Computed values

With r²SCAN, we obtain for Ta5Cr [P4/mmm] a wavenumber of the lowest-lying optical phonon at the Brillouin zone centre (negative if imaginary) of 40.46 cm⁻¹.